DFT results

hexagonal gallium nitride, Sc_Ga–v_N pair, charge -1, spin 1, about Cs symmetry, nucleus: Ga with 3 N at 1.99 to 2.00 Å, 2.87 Å from the atom with the most spin; r2SCAN on HSE06 geometries (remark: the ground state is unsure); ⁶⁹Ga quadrupole coupling constant 11.2 MHz; site spin magnetisation (Voronoi-cell integration) 0.269 electrons